compound & case & theory & remark & electric quadrupole coupling constant C_Q of the O-17 nucleus [MHz] \\
\hline
amorphous gallium-zinc oxide (1:5 Ga:Zn) & O atom (bonded to 1 Ga and 3 Zn; 3.58 Å from the defect) at an O vacancy with one H 2.4 Å away (charge -1; as H on metal; the missing O was bonded to 4 Zn; the metals nearest to the vacant site are Zn at 1.6 Å, Zn at 1.6 Å, Zn at 1.8 Å, Zn at 2.3 Å and Zn at 3.2 Å) & HSE06 on r2SCAN geometries & such values missed their lab check; a learned potential made the glass; the structure isn't a minimum in HSE06; it may ionize in a larger cell; metals trap two of the electrons, and in HSE06 such forms are almost never as stable as charge +1 & -2.67 \\